First-principles data

Crystal; System; Theory; Remark; BE(Ir 4f7/2) relative to the Fermi edge with single-line experimental calibration [eV]; Ir 4f7/2 binding energy shift relative to the substrate peak [eV]
p(2×2)-O/Ir(111) (0.25 ML, fcc hollow); "surface Ir atom (bonded to 9 Ir, and to N of the adsorbate; 1.1 Å below the adsorbate-free surface's top heavy atom) beside intact adsorbed NMe3, adsorption density 0.98 nm⁻²"; RPBE ΔSCF on r²SCAN+rVV10 geometries; its lab check passed, but had no case like this; 60.38; -0.43